MgPo (F-43m) by PBEsol (remark: doubtful) -> static dielectric constant 9.7